DFT results

Within PBEsol, orthorhombic CaMg₂Se₃ (Immm, no. 71) is found to have a transverse acoustic velocity vT in polycrystalline form of 3.030 km/s and a Debye characteristic temperature from elastic data of 357.0 K.

InGaAlP3 (P63mc) was studied in PBEsol, where its transverse acoustic velocity vT in polycrystalline form equals 3.255 km/s and its Debye characteristic temperature from elastic data equals 385.6 K.

Within SevenNet-l3i5 (machine-learned potential), triclinic InBi₃Sb₄O₁₂ (P1, no. 1) (remark: doubtful: it relaxed to a cell whose proportions differ from the given one's by over 8%) is found to have a transverse acoustic velocity vT in polycrystalline form of 1.515 km/s and a Debye characteristic temperature from elastic data of 183.2 K.

Within PBEsol, trigonal CaIr₂O₆ (P3̄1m, no. 162) is found to have a transverse acoustic velocity vT in polycrystalline form of 2.337 km/s and a Debye characteristic temperature from elastic data of 334.3 K.

monoclinic Hf₅ZrGa₃N₃ (Cm, no. 8) was studied in PET-OMAD-S (machine-learned potential), where its transverse acoustic velocity vT in polycrystalline form equals 2.701 km/s and its Debye characteristic temperature from elastic data equals 360.3 K.

Within r2SCAN, hexagonal BeO (P6₃/m, no. 176) is found to have a transverse acoustic velocity vT in polycrystalline form of 6.409 km/s and a Debye characteristic temperature from elastic data of 1054 K. As measured, BeO (P63mc) has a Debye temperature of 1173 K. As measured, BeO (wurtzite, P63mc) has a transverse speed of sound of 7.411 km/s (298 K, Hill average from single-crystal constants, ultrasonic pulse).

rhombohedral NbRhCo₃Ni (R3m, no. 160) was studied in PET-OMat-S (machine-learned potential), where its transverse acoustic velocity vT in polycrystalline form equals 3.115 km/s and its Debye characteristic temperature from elastic data equals 447.5 K.

Within PBEsol, monoclinic ordered Rb₂Sn₀.₅Ge₁.₅SbBi (Cm, no. 8) is found to have a transverse acoustic velocity vT in polycrystalline form of 1.645 km/s and a Debye characteristic temperature from elastic data of 165.8 K.

Within MACE-MPA-0 (machine-learned potential), triclinic Sn₂TaSb₃O₁₂ (P1, no. 1) is found to have a transverse acoustic velocity vT in polycrystalline form of 2.936 km/s and a Debye characteristic temperature from elastic data of 406.2 K.

orthorhombic ordered Mg₀.₅Cd₀.₂₅Zn₀.₂₅O (Amm2, no. 38) was studied in PBEsol, where its transverse acoustic velocity vT in polycrystalline form equals 2.692 km/s and its Debye characteristic temperature from elastic data equals 385.7 K.

Within MACE-MPA-0+D3(BJ) (machine-learned potential), Na7LiS4 (Pm) is found to have a transverse acoustic velocity vT in polycrystalline form of 2.996 km/s and a Debye characteristic temperature from elastic data of 369.2 K.

Within PBEsol, orthorhombic ordered Mg₀.₂Zn₀.₄Hg₀.₄Te (Imm2, no. 44) is found to have a transverse acoustic velocity vT in polycrystalline form of 1.607 km/s and a Debye characteristic temperature from elastic data of 169.9 K.

Mg4Pt3AuAl2 (C2) was studied in PBEsol, where its transverse acoustic velocity vT in polycrystalline form equals 2.316 km/s and its Debye characteristic temperature from elastic data equals 296.6 K.

Within SevenNet-0 (machine-learned potential), V3Cr2W7 (Immm) is found to have a transverse acoustic velocity vT in polycrystalline form of 1.533 km/s and a Debye characteristic temperature from elastic data of 211.9 K.

triclinic Cd₃Hg₃S₂Se₄ (P1, no. 1) was studied in MACE-MPA-0 (machine-learned potential), where its transverse acoustic velocity vT in polycrystalline form equals 1.449 km/s and its Debye characteristic temperature from elastic data equals 157.5 K.

Within PBEsol, LiAgIn2Se3Te (P1) is found to have a transverse acoustic velocity vT in polycrystalline form of 1.594 km/s and a Debye characteristic temperature from elastic data of 175.7 K.